Calculated properties

Q: What does AM05 give for K$_4$HI$_3$ (space group Pm$\bar{3}$m, No. 221) (remark: doubtful)?
A: The hole effective mass (harmonic mean over directions) is 5.284 m_e.

Q: What does LDA give for ScInN$_2$ (space group R$\bar{3}$m, No. 166)?
A: The hole effective mass (harmonic mean over directions) is 0.405 m_e.

Task: estimate the PBEsol result for ScAlN$_2$ (space group P$\bar{4}$m2, No. 115).
Answer: hole effective mass (harmonic mean over directions) 1.862 m_e

Task: estimate the PBE result for hexagonal La$_2$O$_2$S (biaxially strained by +1.5% in the (0001) plane).
Answer: hole effective mass (harmonic mean over directions) 1.848 m_e

Task: estimate the PBE result for Y$_2$AsPO$_8$ (space group I$\bar{4}$m2, No. 119).
Answer: hole effective mass (harmonic mean over directions) 3.727 m_e and enthalpy of mixing ΔH$_{mix}$ from the I41/amd end members YPO$_4$ and YAsO$_4$ 5.563 meV/atom

Q: What does PBEsol give for CaAlSiH (space group P3m1, No. 156) (biaxially strained by -1% in the (0001) plane) (remark: doubtful: the gap is so narrow that the bands may be inverted)?
A: The hole effective mass (harmonic mean over directions) is 0.266 m_e.

Task: estimate the r2SCAN result for vacancy-ordered double perovskite Cs$_2$SnCl$_6$ (space group Fm$\bar{3}$m, No. 225) (biaxially strained by -1% in the (001) plane) (remark: doubtful).
Answer: hole effective mass (harmonic mean over directions) 1.766 m_e

Task: estimate the PBE+D3 result for zinc-blende GaP (space group F$\bar{4}$3m, No. 216) (remark: doubtful).
Answer: hole effective mass (harmonic mean over directions) 0.206 m_e
Measurements on it find a hole mass of 0.5 m_e (298 K).

Q: What does PBEsol give for B1 CaS?
A: The hole effective mass (harmonic mean over directions) is 0.479 m_e.

Q: What does PBE+D3(BJ) give for KMgH$_3$ (space group Pm$\bar{3}$m, No. 221) (-0.75% [111] uniaxial strain)?
A: The hole effective mass (harmonic mean over directions) is 0.685 m_e, the energy difference ΔE with respect to the unstrained lattice is 0.240 meV/atom and the uniaxial stress (+ tensile, − compressive) is -0.695 GPa.

Task: estimate the PBEsol result for GaBNP (space group P3m1, No. 156).
Answer: hole effective mass (harmonic mean over directions) 0.393 m_e, G$_{Hill}$ 119.2 GPa, VRH-averaged elastic modulus E 288.9 GPa, elastic tensor component C$_{11}$ 352.2 GPa and elastic tensor component C$_{12}$ 79.93 GPa

Q: What does PBE give for pyrite FeS$_2$ (remark: doubtful)?
A: The hole effective mass (harmonic mean over directions) is 5.789 m_e.

Task: estimate the LDA (VWN) result for BeZnS$_2$ (space group P$\bar{4}$m2, No. 115) (-1.2% [001] uniaxial strain).
Answer: hole effective mass (harmonic mean over directions) 0.424 m_e

Q: What does PBEsol give for β-NaN$_3$?
A: The hole effective mass (harmonic mean over directions) is 2.232 m_e, the elastic tensor component C$_{11}$ is 34.61 GPa, the elastic tensor component C$_{12}$ is 12.63 GPa, the elastic tensor component C$_{13}$ is 20.28 GPa and the elastic tensor component C$_{33}$ is 94.39 GPa.

Q: What does PBEsol give for tetragonal BaMoO$_4$ (P = 6 GPa) (remark: doubtful)?
A: The hole effective mass (harmonic mean over directions) is 2.651 m_e.

Q: What does r2SCAN+D3(BJ) give for 2H-SnS$_2$ (biaxially strained by -0.5% in the (0001) plane) (remark: doubtful)?
A: The hole effective mass (harmonic mean over directions) is 1.458 m_e.